Simulation summary

| crystal | space group | case | method | remark | result |
|---|---|---|---|---|---|
| monoclinic ScY2La3Te6 | C2/m | Sc_Y⁰ defect, 36-atom supercell | PBEsol | - | density of states within about 0.4 eV of the Fermi level 0.677 states/eV per atom |
| tetragonal CdBa2(110) surface | I4/mmm | thickness t = 17.8 Å | LDA | - | work function 2.7 eV |
| monoclinic GaIn3PAs3 | Cm | - | PBEsol | - | calculated band gap 0.0 eV |
| K2HOBr | P21/m | (010) surface, 8.4 Å film | HISS | doubtful: it includes the strain energy of another functional's geometry | surface energy 0.2 J/m2 |
| monoclinic SnNbS3Se | Pm | - | rev-vdW-DF2 | - | density of states within about 0.4 eV of the Fermi level 0.361 states/eV per atom |
| triclinic CoAuF6 | P-1 | 2D form, 1-layer-thick film | HSE06 | - | ionization energy 10.3 eV |
| rhombohedral Sn4AuNi2 | R-3m | Zn_Au defect, 1 out of 4 | r2SCAN | - | density of states within about 0.4 eV of the Fermi level 0.364 states/eV per atom |
| half-Heusler VRuSb | F-43m | Mn substituting for Ru, 1 in 8 | SCAN+rVV10 | doubtful | substitution energy 1.1 eV |
| monoclinic Zn2Ca3Si4(010) surface | C2/m | thickness t = 4.1 Å | HSE06 | doubtful: it includes the strain energy of another functional's geometry | surface energy 1.0 J/m2 |
| tetragonal InRh2Mg | P4/mmm | V_In⁰ defect, 32-atom supercell | PBEsol | - | density of states within about 0.4 eV of the Fermi level 0.566 states/eV per atom |
| trigonal CeLi3Sb2 | P-3m1 | - | r2SCAN | - | largest spin moment on one atom 1.041 μB |
| orthorhombic Co2Fe2NbZr | Imm2 | - | PBEsol | - | mean distance from Fe to its 6 nearest neighbours 2.381 Å |